{"compound": "p(2×2)-O/Ir(111) (0.25 ML, fcc hollow)", "system": "Cl atom (bonded to Si) of intact adsorbed SiCl2, coverage 0.98 per nm²", "method": "r2SCAN ΔSCF on r2SCAN+rVV10 geometries", "remark": "its lab check passed, but had no case like this; a bond of the surface opens", "core-level Cl 2p3/2 binding energy (from the Fermi level, calibrated to one measured line) [eV]": 198.78}
{"compound": "Mn at one Ti site 4.2 Å deep in the TiN(100) slab", "method": "RPBE on rescaled rev-vdW-DF2 geometries", "remark": "the same calculation in rev-vdW-DF2 missed its lab check on pure metals", "substitution energy (Mn taken from a free Mn atom, Ti returned to solid Ti) [eV]": -0.14}
{"compound": "aqueous oxidation of the Si-H bond of Si(OSiH3)2(SiH3)-H (a cluster model of silicon's native oxide) by H2O2 with NH3", "system": "3 further explicit waters, etchant at 1 mol/L, its parts already together, multistep oxidation", "method": "PBE0-D3(BJ)/SMD//B3LYP-D4", "remark": "this method missed its lab check; the change with temperature is unreliable", "log10 of the Eyring rate per bond in s⁻¹ (80 °C, 1 mol/L of preassociated etchant)": 2.0}
{"compound": "iridium oxide (IrO2)", "space_group": "P42/mnm, No. 136", "system": "decohesion between adjacent (100) planes, rutile-type structure, cut between atomic planes 0.53 Å apart, with O outermost on both sides", "method": "PBEsol on rescaled r2SCAN geometries", "remark": "not checked against measurements; may be of another magnetic state", "relaxed work of separation (both faces together, in the 1×1 cell) [J/m²]": 4.53, "rigid work of separation (both faces together, unrelaxed) [J/m²]": 4.88, "peak traction (in rigid separation, estimated at r2SCAN's peak opening) [GPa]": 42.8}
{"compound": "cubic yttrium oxide", "system": "N(O)–Ca(Y), charge +3, C1 symmetry, local vibrational mode: the 2nd highest of 3, an asymmetric O-N-O stretch", "method": "RPBE at r2SCAN's lattice", "remark": "its lab check passed, but had no case like this", "harmonic wavenumber [cm-1]": 857}
{"compound": "c-silicon", "system": "Te(Si)–Au(Si), charge 0, spin 1/2, about Cs symmetry, nucleus: Au with 3 Si at 2.35 to 2.38 Å and 1 Te at 2.75 Å, part of the defect and with the most spin", "method": "DD-PBE0 on HSE06 geometries", "remark": "transition-metal guests' couplings missed their lab check; the orbital term is left out, and may be large", "isotropic ¹⁹⁷Au hyperfine coupling a [MHz]": -33.2, "axial ¹⁹⁷Au hyperfine coupling b (A∥ = a + 2b) [MHz]": 19.0}
{"compound": "amorphous ZrO2 sandwiched between TiN(001) electrodes with 5.2 additional O atoms/nm²", "system": "Ti atom (bonded to 1 O at 1.97 Å and 5 N at 2.10 to 2.15 Å; 2.0 Å from the defect's centre; in the electrode's outer plane) at an O vacancy (2.0 Å into the amorphous ZrO2 from the electrode's outer plane) in a stack", "method": "r2SCAN ΔSCF", "remark": "atoms' shifts narrowly missed their lab check; one small model of the interface; includes a wider rearrangement of the stack; atoms move off their sites; the defect has rebonded away from its first site", "core-level Ti 2p binding-energy shift (relative to the same atom without the defect) [eV]": -0.14}
{"compound": "zinc-blende silicon carbide", "system": "point defect Fe(Si), 3C polytype, charge -1, spin 5/2, about Td symmetry, nucleus: C with 4 Si at 1.87 to 1.89 Å, 4.77 Å from the atom with the most spin, mean of 12 alike", "method": "r2SCAN on HSE06 geometries", "remark": "in a test radical the isotropic part was over 25% off the all-electron value", "isotropic ¹³C hyperfine coupling a [MHz]": 2.73, "axial ¹³C hyperfine coupling b (A∥ = a + 2b) [MHz]": 0.47}
{"compound": "wurtzite ZnO", "space_group": "P63mc", "system": "Ag on Zn's site next to In on Zn's site, charge +1, spin 1/2, about C1 symmetry, nucleus: Zn with 4 O at 1.96 to 1.99 Å, 3.06 Å from the atom with the most spin", "method": "r2SCAN on HSE06 geometries", "quadrupole coupling eQVzz/h of ⁶⁷Zn [MHz]": 6.93, "net spin on the atom (in its Voronoi cell) [electrons]": 0.007}
{"compound": "an antiparallel bilayer of CdI2 sliding from AbC AcB to AbC BaC stacking", "system": "sites lettered from the bottom, anions in capitals", "method": "LDA", "remark": "not checked against measurements; the LDA lacks long-range dispersion", "interlayer binding energy [meV/Å²]": 8.03}
{"compound": "diffusion of the pair of substitutional S and a vacancy on Rh sites along the Σ5 (310)[001] symmetric tilt grain boundary in CsCl-type RhAl", "method": "PBEsol", "remark": "not checked against measurements; a path might leave an antisite behind", "migration barrier (along [1-30]) [eV]": 4.89, "migration barrier in the easiest direction minus the bulk's [eV]": -1.47, "migration barrier in the easiest direction minus the bulk's, plus the segregation energy [eV]": -3.85}
{"compound": "amorphous 5:1:6 indium-gallium-zinc oxide", "system": "In atom (bonded to 6 O; 3.31 Å from the defect) at an O vacancy (charge +2; the missing O was bonded to 3 In; nearest metals In at 2.1 Å, In at 2.3 Å, In at 2.4 Å, In at 3.0 Å and In at 3.2 Å)", "method": "LAK on r2SCAN geometries", "remark": "such values missed their lab check, which had only other elements; a learned potential made the glass", "quadrupole coupling C_Q of ¹¹⁵In [MHz]": 170}
{"compound": "cubic In2O3 (space group Ia-3) in which Re replaces 3.12% of the In atoms (9.5×10²⁰ cm⁻³)", "system": "periodic array of neutral dopants, site beside 6 O, at the undoped r2SCAN lattice, site symmetry -3, no spin-orbit coupling", "method": "r2SCAN", "remark": "not checked against measurements", "shift of the valence band edge on doping (aligned at the host's cores) [eV]": -0.051, "spectral weight kept by the valence band edge [%]": 87, "share of the valence band edge on Re [%]": 0.2, "spin splitting of the valence band edge (minority minus majority) [eV]": 0.017, "shift of the conduction band edge on doping (aligned at the host's cores) [eV]": 0.034, "spectral weight kept by the conduction band edge [%]": 89}
{"compound": "ruthenium(0001) carrying a quarter monolayer of oxygen in hcp hollows, (2×2)", "system": "band of the antisymmetric deformation of CH3 bonded to O (2 modes per cell) at the reacting site after the step MeOH → OMe* + H* (MeOH dissociates at a bond to H), 1.0 nm² cell", "method": "PBEsol", "remark": "such values missed their lab check in r2SCAN+rVV10; the product may have lower forms", "harmonic wavenumber (intensity-weighted mean) [cm-1]": 1399}
{"compound": "amorphous 2:1:1 indium-gallium-zinc oxide", "system": "In atom (with a share of the trapped electrons; neighbours O at 2.06, 2.14 and 2.16 Å; nearest metal Ga at 2.66 Å; 1.77 Å from the defect) at an O vacancy with one H 2.3 Å away (charge -1; as H on metal; the missing O was bonded to 1 In, 1 Ga and 1 Zn; the metals nearest to the vacant site are Ga at 1.6 Å, In at 1.8 Å, Zn at 2.6 Å, Zn at 2.9 Å and Ga at 3.4 Å)", "method": "LAK on r2SCAN geometries", "remark": "such values missed their lab check, which had only other elements; a learned potential made the glass; metals trap two of the electrons, and in HSE06 such forms are almost never as stable as charge +1", "quadrupole coupling C_Q of ¹¹⁵In [MHz]": -194, "field-gradient asymmetry η": 0.58}
{"compound": "amorphous HfO2 sandwiched between TaN(001) electrodes with 4.8 additional O atoms/nm²", "system": "N on O's site (2.1 Å into the amorphous HfO2 from the electrode's outer plane; nearest its centre are N at 0.0 Å, Ta at 1.8 Å and Hf at 2.1 Å) in a stack", "method": "PBEsol on r2SCAN geometries", "remark": "atoms' shifts narrowly missed their lab check; one small model of the interface; the stack has a lower, rebuilt form; includes a wider rearrangement of the stack", "initial-state O 1s binding-energy shift caused by the defect (one atom 3.0 Å from the defect's centre) [eV]": -0.12, "initial-state N 1s binding-energy shift caused by the defect (one atom 3.1 Å from the defect's centre, the lower in value of 2 sorts there) [eV]": -0.27, "initial-state N 1s binding-energy shift caused by the defect (one atom 3.1 Å from the defect's centre, the higher in value of 2 sorts there) [eV]": -0.08, "initial-state O 1s binding-energy shift caused by the defect (one atom 3.1 Å from the defect's centre, the lower in value of 2 sorts there) [eV]": 0.10, "initial-state O 1s binding-energy shift caused by the defect (one atom 3.1 Å from the defect's centre, the higher in value of 2 sorts there) [eV]": 0.23, "initial-state N 1s binding-energy shift caused by the defect (one atom 3.2 Å from the defect's centre) [eV]": 0.35}